Simulation summary

[DFT (r2SCAN)] CuBS2 [#122], (110) facet: ionization potential (IP) = 5.54 eV
[r2SCAN+rVV10] trirutile zinc antimonate: theoretical density = 6.65 g/cm³, energy relative to competing phases = -124 meV atom⁻¹, E_coh per atom = 4.38 eV per atom; vs lab value: density = 6.635 g/cm³ (ordoñezite)
[VASP (PBEsol with hybrid band edges)] diamond (C), doped with 10^18.25 cm⁻³ B, grown at 1700 °C (remark: in holes, at the solubility limit): doping limit in cm⁻³ (log10) = 17.76
[DFT-PBE] LuNi [#63]: theoretical density = 10.28 g/cm³, E_coh per atom = 4.95 eV per atom, DOS at EF = 0.68 per eV per atom
[VASP (PBEsol with hybrid band edges)] crystal of AlSb grown at anion share 0.5 and a temperature of 800 °C, with magnesium doping of 10^18 per cm³: log10 of the p-type carrier density in 1/cm³ = 17.91, decimal logarithm of the solubility in atoms per cubic centimetre = 19.18, supersaturation (μ − μ_sat) = -0.461 eV
[DFT (r2SCAN)] W2CO2 [#194], (0001) facet: E_surf = 0.04 J/m^2
[DFT (r2SCAN)] Cu2MgGeO4 [#15]: total magnetic moment per atom = 0.00 Bohr magnetons per atom
[DFT-PBEsol] La on MgS-capped GaP(110) (cap thickness: 3 atomic layers): log₁₀(midgap DOS) = 12.58 per eV and cm², work of separation per unit area = 1.44 J/m^2
[hybrid DFT (HSE06)] Li2BaSiTe4 [#121]: calculated minimum vertical gap between the valence and conduction bands = 1.42 eV
[r2SCAN+rVV10] Li2ThBi2 [P-3m1]: theoretical density = 7.82 g/cm³, energy relative to competing phases = 6 meV atom⁻¹, E_coh per atom = 3.64 eV per atom
[DFT-PBE] surface with F-Si-O-Si(NH)(O)-OCH3 dimer units: E_strain + E_steric = 0.85 eV per dimer, IE = 4.10 eV
[HSE06+D3] wurtzite aluminium phosphide [#186]: total magnetic moment per atom = 0.00 Bohr magnetons per atom
[r2SCAN+rVV10] WSeBr [#160]: atomic volume = 21.5 Å^3/atom
[r2SCAN+U] Ba2Mn2O5 [#55]: maximum local moment m_max = 3.23 μ_B, saturation magnetization = 0.00 T, energetic preference for ferromagnetism over the lowest-lying alternative ordering = -18.4 meV per magnetic atom
[r2SCAN+rVV10] Li2PbZnO4 [I-4], (100) surface: E_surf = 1.40 J/m^2
[PySCF (PBE-D3)] CF3PH2 on a Ge–Ge dimer of Ge(100) at +2% strain: binding energy for molecular adsorption = 0.726 eV, activation energy for hydrogen transfer = 0.391 eV, binding energy of the dissociated molecule = 1.95 eV, energetic stabilisation on dissociation of the adsorbate = 1.22 eV
[r2SCAN+rVV10] 4H-tin(IV) sulfide [#186]: total magnetic moment per atom = 0.00 Bohr magnetons per atom
[DFT-PBE] HfN metal gate on 1.8 nm of HfO2 over 0.7 nm of SiO2 with 2 zirconium atom(s) in the capping plane and with 3 oxygen-plane and 4 contact-plane sites vacant: work of separation per unit area = 7.05 J/m^2
[DFT-PBE] AuIn2 (C1) system at a degree of In richness of 1: average WF = 3.95 eV, spread of work function values = 8 meV, average surface stress τ_avg = 0.322 N/m
[DFT (r2SCAN)] Pt6Tl4P [#187]: total magnetic moment per atom = 0.00 Bohr magnetons per atom
[VASP (RPBE)] +2% strained Ni3Ag/Ni(111) surface at 50 °C: lowest second-layer exchange energy = 1.04 eV, energy of CO adsorption = -1.46 eV, C–O stretching frequency of atop CO = 2020 1/cm, degree of surface coverage by CO = 0.50 ML
[DFT-PBEsol] 15-micrometre-thick layer of 4H GaN containing 8 × 10¹⁵ dopant atoms per cubic centimetre: mixing enthalpy ΔH_mix relative to the binaries = 3.4 meV atom⁻¹
[DFT (r2SCAN)] KPbBiF6 [#63]: atomic volume = 16.7 Å^3/atom
[DFT (r2SCAN)] Tm5Pd2Sb [#140], H_i center (remark: 4f moments left out): E_bind (single H interstitial) = 1.06 eV, excess volume of the cell with one added H atom over the pristine cell = 1.3 Å3, M_tot(host cell + one H atom) − M_tot(host cell) = 0.00 μ_B
[DFT (r2SCAN)] NbMoSi4 [#181]: theoretical density = 5.99 g/cm³, energy relative to competing phases = 28 meV atom⁻¹, E_coh per atom = 5.60 eV per atom, DOS at EF = 0.25 per eV per atom
[r2SCAN+rVV10] Na2PbCl6 [P21/c]: theoretical density = 3.46 g/cm³, E_coh per atom = 2.94 eV per atom
[DFT (r2SCAN)] Na7Lu8AuS16 [#5]: atomic volume = 22.0 Å^3/atom
[DFT-PBE] La5Si3 [I4/mcm], (001) surface, another cut: E_surf = 0.76 J/m^2
[DFT-PBE] KZrRh5As2 [#123], (001) facet: E_surf = 0.33 J/m^2
[r2SCAN+rVV10] Ta2Se [#129]: total magnetic moment per atom = 0.00 Bohr magnetons per atom
[DFT (r2SCAN)] double perovskite strontium yttrium tantalate: theoretical density = 6.38 g/cm³, energy relative to competing phases = -45 meV atom⁻¹, E_coh per atom = 6.74 eV per atom
[r2SCAN+rVV10] cotunnite-type lead(II) bromide: total magnetic moment per atom = 0.00 Bohr magnetons per atom